Simulation summary

γ-TiCu in P4/nmm was studied in HSE, where its electronic density of states near the Fermi level (within about 0.2 eV) equals 0.439 states/eV per atom and its Fermi velocity averaged over the Fermi surface equals 4.790 10⁵ m/s.
Fe₂CoSn in #216 was studied in WC, where its net magnetization equals 1.31 μB/atom.